Calculated properties

Within r²SCAN, Li3VO4 [Pmn21] (remark: signs depend on the cell's orientation) is found to have a piezoelectric strain coefficient d15 of 3.7 pC/N, a piezoelectric strain coefficient d24 of 5.2 pC/N, a piezoelectric strain coefficient d31 of 4.8 pC/N, a piezoelectric strain coefficient d32 of 4.2 pC/N and a piezoelectric strain coefficient d33 of -10.8 pC/N.
Within r²SCAN, wurtzite MgS (remark: signs depend on the cell's orientation) is found to have a piezoelectric strain coefficient d15 of -9.5 pC/N, a piezoelectric strain coefficient d31 of -5.7 pC/N and a piezoelectric strain coefficient d33 of 12.6 pC/N.
Within r²SCAN, triclinic MgBi4O8 [P1, triclinic] (remark: signs depend on the cell's orientation) is found to have a piezoelectric strain coefficient d11 of -10.1 pC/N, a piezoelectric strain coefficient d12 of 1.1 pC/N, a piezoelectric strain coefficient d13 of -0.1 pC/N, a piezoelectric strain coefficient d14 of -13.6 pC/N, a piezoelectric strain coefficient d15 of 24.7 pC/N and a piezoelectric strain coefficient d16 of 10.1 pC/N.
Within r2SCAN and HSE06, monoclinic BiGdO3 [Cm, monoclinic] (remark: signs depend on the cell's orientation) is found to have a piezoelectric strain coefficient d11 of -13.4 pC/N, a piezoelectric strain coefficient d12 of 4.0 pC/N, a piezoelectric strain coefficient d13 of 2.0 pC/N, a piezoelectric strain coefficient d15 of 5.8 pC/N, a piezoelectric strain coefficient d24 of 17.6 pC/N and a piezoelectric strain coefficient d26 of -20.8 pC/N.
hexagonal BaP [P-62m, hexagonal] was studied in r2SCAN+rVV10 and r2SCAN (remark: signs depend on the cell's orientation), where its piezoelectric strain coefficient d11 equals -3.6 pC/N.
monoclinic Sn2ZnSe4 [C2, monoclinic] was studied in r2SCAN+rVV10 and r2SCAN (remark: signs depend on the cell's orientation), where its piezoelectric strain coefficient d34 equals -5.6 pC/N and its piezoelectric strain coefficient d36 equals 10.4 pC/N.
tetragonal Ga4GeSb2Se [I-42m, tetragonal] was studied in r2SCAN+rVV10 and r2SCAN (remark: signs depend on the cell's orientation), where its piezoelectric strain coefficient d14 equals 8.4 pC/N and its piezoelectric strain coefficient d36 equals 7.7 pC/N.
Within r²SCAN, ZnIn2GeO6 [R3] (remark: signs depend on the cell's orientation) is found to have a piezoelectric strain coefficient d11 of -2.7 pC/N, a piezoelectric strain coefficient d14 of 5.6 pC/N, a piezoelectric strain coefficient d15 of -12.9 pC/N, a piezoelectric strain coefficient d22 of -2.4 pC/N, a piezoelectric strain coefficient d31 of -1.8 pC/N and a piezoelectric strain coefficient d33 of -12.4 pC/N.
monoclinic Mg3CaSi4O12 [C2, monoclinic] was studied in r²SCAN (remark: signs depend on the cell's orientation), where its piezoelectric strain coefficient d34 equals -1.0 pC/N and its piezoelectric strain coefficient d36 equals 0.0 pC/N.
Within r²SCAN, cubic MoSBr [F-43m, cubic] (remark: signs depend on the cell's orientation) is found to have a piezoelectric strain coefficient d14 of -3.6 pC/N.
Within r2SCAN+rVV10 and r2SCAN, tetragonal Ca2SrBaSb2O [I4mm, tetragonal] (remark: signs depend on the cell's orientation) is found to have a piezoelectric strain coefficient d15 of 4.0 pC/N, a piezoelectric strain coefficient d31 of 3.9 pC/N and a piezoelectric strain coefficient d33 of -15.3 pC/N.
InAlSeS2 [Cmc21] was studied in r2SCAN+rVV10 and r2SCAN (remark: signs depend on the cell's orientation), where its piezoelectric strain coefficient d15 equals 4.5 pC/N, its piezoelectric strain coefficient d24 equals 8.6 pC/N, its piezoelectric strain coefficient d31 equals 1.0 pC/N, its piezoelectric strain coefficient d32 equals 2.1 pC/N and its piezoelectric strain coefficient d33 equals -2.6 pC/N.
cubic InRuNbMg [F-43m, cubic] was studied in r²SCAN (remark: signs depend on the cell's orientation), where its piezoelectric strain coefficient d14 equals -43.9 pC/N.
monoclinic NbOBr2 [C2, monoclinic] was studied in r2SCAN+rVV10 and r2SCAN (remark: signs depend on the cell's orientation), where its piezoelectric strain coefficient d34 equals -4.8 pC/N and its piezoelectric strain coefficient d36 equals 1.3 pC/N.
BiGaTe [Pm] was studied in r2SCAN+rVV10 and r2SCAN (remark: signs depend on the cell's orientation), where its piezoelectric strain coefficient d11 equals -3.0 pC/N, its piezoelectric strain coefficient d12 equals 2.9 pC/N, its piezoelectric strain coefficient d13 equals 0.6 pC/N, its piezoelectric strain coefficient d15 equals 17.4 pC/N, its piezoelectric strain coefficient d24 equals 20.1 pC/N and its piezoelectric strain coefficient d26 equals 6.1 pC/N.
Within r²SCAN, PtSiS [Pca21] (remark: signs depend on the cell's orientation) is found to have a piezoelectric strain coefficient d15 of 3.1 pC/N, a piezoelectric strain coefficient d24 of 1.3 pC/N, a piezoelectric strain coefficient d31 of 1.2 pC/N, a piezoelectric strain coefficient d32 of -0.7 pC/N and a piezoelectric strain coefficient d33 of -0.1 pC/N.
K2SrP4O12 [I-4] was studied in r²SCAN (remark: signs depend on the cell's orientation), where its piezoelectric strain coefficient d14 equals 8.3 pC/N, its piezoelectric strain coefficient d15 equals 4.0 pC/N, its piezoelectric strain coefficient d31 equals 0.2 pC/N and its piezoelectric strain coefficient d36 equals 8.0 pC/N.
triclinic V2HfMgO6 [P1, triclinic] was studied in r2SCAN+U and HSE06 (remark: signs depend on the cell's orientation), where its piezoelectric strain coefficient d11 equals -0.7 pC/N, its piezoelectric strain coefficient d12 equals 0.2 pC/N, its piezoelectric strain coefficient d13 equals 0.6 pC/N, its piezoelectric strain coefficient d14 equals 4.2 pC/N, its piezoelectric strain coefficient d15 equals 2.7 pC/N and its piezoelectric strain coefficient d16 equals 2.3 pC/N.
Within r²SCAN, hexagonal MoSi2 (remark: signs depend on the cell's orientation) is found to have a piezoelectric strain coefficient d14 of -3.8 pC/N.
triclinic RhSi3P2 [P1, triclinic] was studied in r²SCAN (remark: signs depend on the cell's orientation), where its piezoelectric strain coefficient d21 equals 0.8 pC/N, its piezoelectric strain coefficient d22 equals -0.6 pC/N, its piezoelectric strain coefficient d23 equals -0.1 pC/N, its piezoelectric strain coefficient d24 equals 0.3 pC/N, its piezoelectric strain coefficient d25 equals -0.4 pC/N and its piezoelectric strain coefficient d26 equals 0.5 pC/N.
Within r²SCAN, monoclinic CdAg2SiTeS3 [Cm, monoclinic] (remark: signs depend on the cell's orientation) is found to have a piezoelectric strain coefficient d11 of 0.4 pC/N, a piezoelectric strain coefficient d12 of 1.7 pC/N, a piezoelectric strain coefficient d13 of -1.8 pC/N, a piezoelectric strain coefficient d15 of 16.6 pC/N, a piezoelectric strain coefficient d24 of -11.6 pC/N and a piezoelectric strain coefficient d26 of -1.7 pC/N.
tetragonal Ga4GeSb2Te [I-42m, tetragonal] was studied in r2SCAN+rVV10 and r2SCAN (remark: signs depend on the cell's orientation), where its piezoelectric strain coefficient d14 equals 6.5 pC/N and its piezoelectric strain coefficient d36 equals 7.0 pC/N.
Within r²SCAN, orthorhombic Sb6O15S2 [Ccc2, orthorhombic] (remark: signs depend on the cell's orientation) is found to have a piezoelectric strain coefficient d15 of -16.9 pC/N, a piezoelectric strain coefficient d24 of -28.6 pC/N, a piezoelectric strain coefficient d31 of 5.4 pC/N, a piezoelectric strain coefficient d32 of -13.8 pC/N and a piezoelectric strain coefficient d33 of -15.8 pC/N.
Within r²SCAN, tetragonal AlPt2Zr2Sb [I-42d, tetragonal] (remark: signs depend on the cell's orientation) is found to have a piezoelectric strain coefficient d14 of -2.9 pC/N and a piezoelectric strain coefficient d36 of -2.4 pC/N.